{"compound": "H5NCl2", "space_group": "Imm2", "method": "vdW-DF2", "isotropic shear modulus μ (Hill approximation) [GPa]": 4.99, "Young's modulus (Voigt–Reuss–Hill average) [GPa]": 13.56, "Hill-averaged Poisson ratio": 0.359}
{"compound": "tetragonal HfRu4Zn2Ge", "space_group": "P4/mmm, no. 123", "method": "MACE-MPA-0 (machine-learned potential)", "B_0 [GPa]": 188}
{"compound": "trigonal NbPtSTe3", "space_group": "P3m1, no. 156", "method": "HISS", "average DOS within approximately ±0.2 eV of the Fermi level [states/eV per atom]": 0.521}
{"compound": "trigonal La3TiAl2O9", "space_group": "P-3m1, no. 164", "system": "biaxial ε_∥ = -1.5%, (11-20) plane", "method": "DFT (PBEsol)", "cell volume per atom [Å^3/atom]": 11}
{"compound": "monoclinic ordered Sn0.5Ge0.5S0.5Se0.5", "space_group": "Pm, no. 6", "method": "r2SCAN+rVV10", "cell parameter a [Å]": 4.535, "unit-cell edge length b [Å]": 3.877, "lattice parameter c [Å]": 22.00, "mass per unit volume [g/cm³]": 5.191, "avg. NN distance r_NN [Å]": 2.565, "angle β between the conventional lattice vectors a and c [deg]": 90.03}
{"compound": "rhombohedral RbK2Cu3Bi2", "space_group": "R-3m, no. 166", "method": "r2SCAN meta-GGA", "cell volume per atom [Å^3/atom]": 30}
{"compound": "cubic IrSi2", "space_group": "Fm-3m, no. 225", "method": "BLYP", "single-crystal elastic constant C44 [GPa]": 31.85, "Hill-averaged Poisson ratio": 0.421, "longitudinal acoustic velocity (polycrystalline average) [km s⁻¹]": 4.635, "S-wave velocity of the polycrystalline material [km s⁻¹]": 1.708, "θ_D^el [K]": 226.8}
{"compound": "Pb2Mg6Se4Te3S", "space_group": "Fmm2", "system": "-2% biaxial strain in the (001) plane", "method": "PBEsol+D3(BJ)", "remark": "doubtful", "orientationally averaged effective hole mass (harmonic average) [m0]": 1.862}